First-principles data

Crystal; System; Method; Remark; Quadrupole interaction constant C_Q of the ⁷¹Ga nucleus [MHz]; Quadrupolar asymmetry parameter η_Q
amorphous InGaZnO4; "Ga atom (bonded to 4 O; 3.42 Å from the defect) at an O vacancy (charge 0; the missing O was bonded to 3 In and 1 Ga; nearest metals Ga at 1.4 Å, In at 1.9 Å, In at 2.2 Å, In at 2.6 Å and Ga at 3.4 Å)"; r2SCAN; "such values missed their lab check; a learned potential made the glass"; 16.5; 0.62